We ran r²SCAN on cubic Al1 Ni2 V1 in Fm-3m and found that its shear elastic modulus is 64.5 GPa and its modulus of elasticity in tension is 175 GPa.
When tetragonal ditungsten boride in I4/mcm is calculated with GGA-PBEsol, the shear elastic modulus is 165 GPa and the modulus of elasticity in tension is 428 GPa.
We ran r²SCAN on AgGaO2 in I-42d and found that its shear elastic modulus is 15 GPa and its modulus of elasticity in tension is 42 GPa.
When rhombohedral C1 Cs4 I3 in R-3m is calculated with r²SCAN, the shear elastic modulus is 5 GPa and the modulus of elasticity in tension is 14 GPa.
We ran r²SCAN on Zr2P3NO13 in Cc and found that its shear elastic modulus is 46 GPa and its modulus of elasticity in tension is 121 GPa.
We ran r²SCAN on TiV in Pm-3m and found that its shear elastic modulus is 61 GPa and its modulus of elasticity in tension is 156 GPa.
We ran r²SCAN on InAl2BS6 in P31 and found that its shear elastic modulus is 27 GPa and its modulus of elasticity in tension is 67 GPa.
When trigonal Al1 Be2 N1 O2 in P-3m1 is calculated with r²SCAN, the shear elastic modulus is 181 GPa and the modulus of elasticity in tension is 431 GPa.